First-principles data

HgCu2SiSe3S in Pmn21 by r2SCAN -> volume 21.7 Å³/atom
post-perovskite IrCaO3(130) slab by RPBE -> adsorption energy of H by RPBE -0.72 eV, adsorption energy of CH3 by RPBE 0.27 eV, adsorption energy of H less that of CH3 by RPBE -0.99 eV
Bi17ScIn6O36 in P1 by r²SCANh -> calculated band gap with spin-orbit coupling 3.00 eV, density 8.31 g/cm³, energy above competing phases 76 meV/atom
Al9ZrTb2 in P4/mmm by r2SCAN -> density 4.91 g/cm³, energy above competing phases 27 meV/atom, states at Fermi level 0.23 per eV per atom
Ba4Ge2Te5Se3 in P1 by r²SCAN+rVV10 -> formation energy -1.39 eV/atom
TaTi3N4 in Pm-3m by r2SCAN -> density 8.06 g/cm³, energy above competing phases 64 meV/atom, cohesive energy 6.88 eV/atom, states at Fermi level 0.42 per eV per atom
Hf2TiN3 in P-3m1, (01-12) surface, slab: large by r2SCAN -> adsorption energy of F by r2SCAN -2.882 eV
rhombohedral WS2, start: r²SCAN by G0W0 from r²SCAN -> least direct gap by G0W0 from r2SCAN 2.32 eV, excess of the least direct gap over the band gap by G0W0 from r2SCAN 0.72 eV [experiment: smallest direct gap 2.06 eV (3R, 77 K, A exciton transition energy, exciton binding not added)]
HgLiAsO4(001) slab in Cmcm by r2SCAN -> surface energy 0.35 J/m2
Tl11MgCs in C2/m by r²SCAN+rVV10 -> magnetic moment 0.00 μB/atom
TlCaCl3 in Cmcm by r2SCAN -> formation energy -2.14 eV/atom
Sr4CaO5 in C2/m by r2SCAN -> shear modulus 62 GPa, Young's modulus 154 GPa
V2Ta2C3(31-1) slab in C2/m by r2SCAN -> surface energy 2.09 J/m2
PrMgGe in P4/nmm by r2SCAN -> density 5.47 g/cm³, energy above competing phases 36 meV/atom, states at Fermi level 0.37 per eV per atom
Hf2SnSb3 in Pmn21 by r²SCAN+rVV10 -> density 9.95 g/cm³, energy above competing phases -2 meV/atom, cohesive energy 4.67 eV/atom, states at Fermi level 0.26 per eV per atom
Hf2Ta2VAlC4 in P63/mmc by r2SCAN -> bulk modulus 214 GPa
AlCuSm in P-62m by r2SCAN -> mean energy of a set of vacancies 1.40 eV
Sc2ZnS4 thiospinel by r2SCAN -> volume 20.6 Å³/atom
K2U7O22 in Pbam by HSE06 -> calculated least direct gap 3.46 eV
ZrGe3 in Cmcm by r2SCAN -> volume 18.4 Å³/atom
Pd3LaSe4(110) slab in Pm-3n by r2SCAN -> adsorption energy of whole CH4 in r2SCAN -0.13 eV
ZnNi27Si26 in Pm-3m by r2SCAN -> bulk modulus 200 GPa
BaSn3S4 in P21/m, (210) surface by r²SCAN+rVV10 -> semilocal ionisation energy 3.83 eV, semilocal electron affinity 2.98 eV
Ag8InGa7Se8S8 in P1 by r²SCANh -> magnetic moment 0.00 μB/atom